Simulation summary

compound; symmetry; theory; calculated energy gap [eV]
Ba3 Hf2 O9 Zr1; P4/mmm, tetragonal; WC; 3.34